{"formula": "Fe2Ni2Tl2Te3S", "sg": "C2", "xc": "LDA", "remark": "not the ground state; doubtful: it includes the strain energy of another functional's geometry", "alloy formation enthalpy from the I-4m2 parent compounds FeNiTlS2 and FeNiTlTe2 [meV per atom]": 12.13}